Simulation summary

Task: estimate the GFN1-xTB (tight binding) result for ZrS2 in P21/c.
Answer: energy relative to the P42/nmc structure -50.01 meV/atom